DFT results

Compound & Symmetry & System & experimental value & Theory & Result \\
\hline
La2SbO5 & P-1, no. 2 & - & - & r²SCAN+rVV10 & V/N 16.1 Å3/atom \\
KCd2MnO4(OH)4 & P-1, no. 2 & - & - & r2SCAN meta-GGA & heat of formation -1.29 eV per atom \\
Y8C12N2(N2)7(CN2)12 & P3, no. 143 & - & - & r²SCAN+rVV10 & V/N 15.4 Å3/atom \\
LaMgNiN3 (lanthanum magnesium nickel nitride) & P21/m, no. 11 & - & - & r2SCAN meta-GGA & V/N 15.4 Å3/atom \\
Ta2WMn5Al & Imma & - & - & r2SCAN meta-GGA & shear modulus of elasticity 117 GPa; tensile modulus 277 GPa \\
BiMo2O7 & P4/nbm & - & - & r²SCAN+rVV10 & magnetic moment per atom 0.00 μB/atom \\
CuSnP & R3m & - & - & HSE06+D3 & crystal density 6.59 g/cc \\
SrRu2Te5 (strontium ruthenium telluride) & P-1, no. 2 & - & - & r2SCAN meta-GGA & heat of formation -0.63 eV per atom \\
Fe3Ni3P2 (iron nickel phosphide) & C2, no. 5 & - & - & r2SCAN meta-GGA & magnetic moment per atom 0.00 μB/atom \\
L12 FeNi3 & - & - & ordered moment 3 μB (for Fe, ordered alloy, approximate value, neutron scattering), saturation magnetisation 1.265 T (Cu3Au (L1_2) type, ordered, 298 K) & r2SCAN meta-GGA & largest local moment 3.19 Bohr magnetons; magnetisation μ0M 1.43 T; magnitude of the spin polarization at the Fermi level 58 %; energy of the lowest non-ferromagnetic order relative to the ferromagnetic state 101 meV per magnetic atom \\
BiSbS3 & R3m, no. 160 & - & - & r²SCAN+rVV10 & shear modulus of elasticity 22 GPa; tensile modulus 54 GPa \\
YRu3P4 (yttrium ruthenium phosphide) & P21/m, no. 11 & - & - & r²SCAN+rVV10 & heat of formation -0.73 eV per atom \\
Li3FeN2 & Ibam & - & - & HSE06 hybrid DFT & magnetic moment per atom 0.00 μB/atom \\
MgBeSe2 & I-42d & - & - & HSE06 hybrid DFT & calculated smallest direct gap 3.65 eV \\
RuSb2Te4 & C2/m, no. 12 & NM calculation & - & r2SCAN meta-GGA & crystal density 6.22 g/cc; cohesive energy of the solid 3.02 eV per atom \\
Pd2Au2MoTe5 & P1 & - & - & r²SCAN+rVV10 & heat of formation -0.22 eV per atom \\